First-principles data

| Compound | Symmetry | Method | Calculated lowest direct bandgap [eV] | Calculated electronic band gap E_g with SOC included [eV] | Calculated direct gap E_g,dir with spin-orbit coupling included [eV] |
|---|---|---|---|---|---|
| orthorhombic Sr2Bi2O7 | Imma | DFT-HSE06 | 1.80 | 1.70 | 1.82 |